Calculated properties

With r2SCAN+rVV10, we obtain for the C2/c Bi2Se3O10(110)/Fm-3m RbCl(100) interface a work of separation of 0.25 J/m², a shortest distance across of 2.70 Å and an interface dipole of 0.71 eV.

With r2SCAN+rVV10, we obtain for the Pa-3 MgSe2(100)/P-6m2 GaSe(0001) interface a work of separation of 0.22 J/m², a shortest distance across of 3.37 Å and an interface dipole of 0.11 eV.

Calculations on Fd-3m LuIr2(100) on Pm-3m K3OI(100) with r2SCAN+rVV10 (remark: this method failed a lab check: work of separation) yield a work of separation of 2.33 J/m².

With r2SCAN+rVV10, we obtain for the P4/mmm TiAlN2(001) [rock salt (100)]/R-3m HgIn(01-12) interface a work of separation of 1.35 J/m², a shortest distance across of 2.88 Å and a contact potential of -2.28 eV.